Simulation summary

| Crystal | System | Method | Closest Cu-W approach [Å] | Bader charge on the copper solute [e] | Segregation-induced normal expansion of the grain boundary, relative to the undecorated boundary [Å] |
|---|---|---|---|---|---|
| Cu at the Σ3 (111)[1-10] symmetric tilt grain boundary in bcc W | interstitial, 2.87 solute atoms per nm² | DFT-r2SCAN | 2.33 | -0.58 | 0.31 |